Calculations on a sheet of GeSnSe$_4$ with DFT-HSE06 yield an IP of 6.3 eV.